Calculated properties

a (110)-oriented Zr$_3$Ag$_5$ surface in P4/mmm (9.4 Å film) was studied in EAM (force field), where its surface energy γ equals 1.09 J/m^2. a (11-20)-oriented Zr$_3$NbAl$_2$C$_2$ surface in P3m1 (8.1 Å film) was studied in r²SCAN, where its mean distance to the closest neighbouring atom equals 2.305 Å, its vertical distance between the film's topmost and bottommost nuclei equals 6.665 Å and its min. internuclear distance equals 2.064 Å.